First-principles data

Crystal	Space group	System	Theory	Remark	E$_{vac}$ − E$_{CBM}$ [eV]	observed
InScYN$_3$(0 1 0)	Imm2	9.4 Å film	optB88-vdW	-	2.88	-
ordered In$_{0.2}$Al$_{0.8}$P(11-20)	R3m	7.8 Å film	r2SCAN meta-GGA	-	4.25	-
marcasite-type RuSb$_2$(0 1 0)	-	16.7 Å film	HSE06 hybrid DFT	doubtful: the step to a band edge, which was taken from another method's bands, may not hold here	4.72	-
alpha-cristobalite SiO$_2$(1 0 0)	-	10.1 Å film	r2SCAN meta-GGA	-	3.99	SiO2 (amorphous): electron affinity = 0.9 eV (298 K)
GeAsSe	-	neutral selenium vacancy (V$_{\mathrm{Se}}$) in a sheet, 24-atom cell	PBE+D3(BJ)	doubtful	4.18	-
In$_2$O$_3$(1 0 0)	C2/m	17.4 Å film	DFT (PBEsol)	-	5.69	In2O3 (Ia-3): electron affinity = 4.45 eV
Ge$_2$CO$_2$	I-4m2	ultrathin sheet, 2 layers	LAK	-	5.74	-
SnTiSr$_2$O$_6$(1 0 0)	I4/m	5.6 Å film	DFT (PBEsol)	-	2.38	-
GaIn$_3$Te$_2$Se$_2$	Cm	ultrathin sheet, 1 layer	HSE06 hybrid DFT	doubtful	4.07	-
monoclinic HfO$_2$(0 1 0)	P2$_1$/c	10.4 Å film	DFT (PBE)	-	1.89	HfO2 (phase not stated): electron affinity = 2.7 eV
4H-Ge(0001)	-	6.7 Å film, hydrogen-capped	HSEsol	-	3.86	-
ordered Zr$_{0.5}$Ti$_{0.5}$O$_2$(1 0 0)	C2/m	10.1 Å film	DFT (PBEsol)	-	4.03	-
LaYO3	P3m1	(11-20) surface, 5.7 Å film	WC	-	0.60	-
AlInCu$_2$O$_4$(10-10)	P-3m1	5.4 Å film	r²SCAN+rVV10	-	4.10	-
YKS$_2$(11-20)	R-3m	8.1 Å film	revPBE	-	2.01	-
NaTlF$_2$(11-20)	R-3m	7.0 Å film	DFT (PBE)	-	2.22	-